Simulation summary

Task: estimate the MACE-MPA-0 (machine-learned potential) result for intermetallic Ag2Cu2Al in R3m, rhombohedral.
Answer: arithmetic mean of the Voigt and Reuss shear moduli 31.41 GPa, E_Hill 84.98 GPa, stiffness matrix element C11 144.6 GPa, stiffness matrix element C12 76.31 GPa, stiffness matrix element C13 64.78 GPa and stiffness matrix element C33 163.3 GPa

Q: What does PBE+D3(BJ) give for ordered In0.5Ga0.5Se0.5Te0.5 in P3m1, trigonal?
A: The arithmetic mean of the Voigt and Reuss shear moduli is 15.92 GPa, the E_Hill is 39.98 GPa, the stiffness matrix element C11 is 64.28 GPa, the stiffness matrix element C12 is 19.72 GPa, the stiffness matrix element C13 is 13.85 GPa and the stiffness matrix element C33 is 34.63 GPa.

Q: What does PET-OMat-S (machine-learned potential) give for ordered W0.5Mo0.5Si2 in P2, monoclinic?
A: The arithmetic mean of the Voigt and Reuss shear moduli is 130.8 GPa, the E_Hill is 323.8 GPa and the ν (Hill average) is 0.237.

Q: What does PET-OMat-S (machine-learned potential) give for the zinc nickel oxide ZnNi3O4 in Pm-3m, cubic (remark: not the ground state)?
A: The arithmetic mean of the Voigt and Reuss shear moduli is 81.98 GPa, the E_Hill is 214.8 GPa, the maximum phonon frequency at Γ (simulation cell) is 454.8 cm⁻¹, the excess enthalpy over a mechanical mixture of Fm-3m NiO and Fm-3m ZnO is -1.754 meV atom⁻¹, the ν (Hill average) is 0.310 and the polycrystalline longitudinal elastic wave velocity v_l is 6.736 km/s.

Q: What does rVV10 give for ordered GeSe0.5S0.5 in Pm, monoclinic?
A: The arithmetic mean of the Voigt and Reuss shear moduli is 22.20 GPa, the E_Hill is 56.00 GPa, the excess enthalpy over a mechanical mixture of R3m GeS and R3m GeSe is 6.728 meV atom⁻¹, the ν (Hill average) is 0.261, the polycrystalline longitudinal elastic wave velocity v_l is 3.888 km/s and the S-wave velocity of the polycrystalline material is 2.210 km/s.

Q: What does SevenNet-0 (machine-learned potential) give for the hafnium tungsten oxide Hf3WO8 in P1, triclinic?
A: The arithmetic mean of the Voigt and Reuss shear moduli is 66.40 GPa, the E_Hill is 174.3 GPa, the maximum phonon frequency at Γ (simulation cell) is 639.4 cm⁻¹, the ν (Hill average) is 0.313, the polycrystalline longitudinal elastic wave velocity v_l is 4.931 km/s and the S-wave velocity of the polycrystalline material is 2.573 km/s.

Q: What does PBE+D3 give for Hg2ZnTe3 in Imm2?
A: The arithmetic mean of the Voigt and Reuss shear moduli is 14.19 GPa, the E_Hill is 38.48 GPa, the ν (Hill average) is 0.356, the polycrystalline longitudinal elastic wave velocity v_l is 2.990 km/s, the S-wave velocity of the polycrystalline material is 1.415 km/s and the Θ_D (elastic) is 147.6 K.

Task: estimate the MACE-MPA-0 (machine-learned potential) result for VW2Si4Ge2 in Cm, monoclinic.
Answer: arithmetic mean of the Voigt and Reuss shear moduli 153.6 GPa, E_Hill 371.5 GPa, maximum phonon frequency at Γ (simulation cell) 368.6 cm⁻¹, excess enthalpy over a mechanical mixture of C2/m VW2Si6 and C2/m VW2Ge6 12.41 meV atom⁻¹, ν (Hill average) 0.209 and polycrystalline longitudinal elastic wave velocity v_l 6.812 km/s

Q: What does MACE-MPA-0 (machine-learned potential) give for Ba2BiSbO4Cl2 in Amm2, orthorhombic?
A: The arithmetic mean of the Voigt and Reuss shear moduli is 16.59 GPa, the E_Hill is 43.06 GPa, the maximum phonon frequency at Γ (simulation cell) is 555.9 cm⁻¹, the excess enthalpy over a mechanical mixture of Cmcm BaSbO2Cl and Cmcm BaBiO2Cl is 2.004 meV atom⁻¹, the ν (Hill average) is 0.298 and the polycrystalline longitudinal elastic wave velocity v_l is 3.264 km/s.

Task: estimate the MACE-MPA-0 (machine-learned potential) result for intermetallic Ni3Al4 in C2/m, monoclinic.
Answer: arithmetic mean of the Voigt and Reuss shear moduli 55.44 GPa and E_Hill 148.2 GPa

Task: estimate the rigid-ion Morse (force field) result for ordered Sn0.5Ge0.5TiO4 in P3, trigonal.
Answer: arithmetic mean of the Voigt and Reuss shear moduli 15.73 GPa, E_Hill 42.92 GPa, maximum phonon frequency at Γ (simulation cell) 996.8 cm⁻¹, ν (Hill average) 0.364, polycrystalline longitudinal elastic wave velocity v_l 5.478 km/s and S-wave velocity of the polycrystalline material 2.533 km/s

Q: What does PET-OMAD-S (machine-learned potential) give for the barium copper gallium phosphide BaCuGaP2 in I-4m2, tetragonal?
A: The arithmetic mean of the Voigt and Reuss shear moduli is 27.67 GPa, the E_Hill is 72.16 GPa, the stiffness matrix element C11 is 129.4 GPa, the stiffness matrix element C12 is 28.64 GPa, the stiffness matrix element C13 is 37.04 GPa and the stiffness matrix element C33 is 91.74 GPa.

Q: What does r²SCAN give for ordered Sc0.5In0.5N in P4/mmm, tetragonal?
A: The arithmetic mean of the Voigt and Reuss shear moduli is 126.7 GPa, the E_Hill is 313.3 GPa, the stiffness matrix element C11 is 395.3 GPa, the stiffness matrix element C12 is 76.36 GPa and the stiffness matrix element C13 is 131.8 GPa.

Task: estimate the GGA-PBEsol result for HfZrSiGeO8 in I-4.
Answer: arithmetic mean of the Voigt and Reuss shear moduli 97.32 GPa, E_Hill 256.7 GPa, stiffness matrix element C11 421.1 GPa, stiffness matrix element C12 193.4 GPa, stiffness matrix element C13 146.9 GPa and stiffness matrix element C33 336.5 GPa

Q: What does rigid-ion Morse (force field) give for the scandium aluminum oxide ScAlO3 in R3c, rhombohedral?
A: The arithmetic mean of the Voigt and Reuss shear moduli is 106.2 GPa, the E_Hill is 272.9 GPa, the stiffness matrix element C11 is 408.2 GPa, the stiffness matrix element C12 is 170.7 GPa, the stiffness matrix element C13 is 119.5 GPa and the stiffness matrix element C33 is 302.5 GPa.
Measurements on ScAlO3 (perovskite, Pnma) find a shear modulus of 140 GPa (isotropic aggregate).

Task: estimate the PET-MAD-S 1.6 (machine-learned potential) result for ordered Hf0.75Zr0.25N in Imm2, orthorhombic.
Answer: arithmetic mean of the Voigt and Reuss shear moduli 174.9 GPa, E_Hill 413.4 GPa and ν (Hill average) 0.182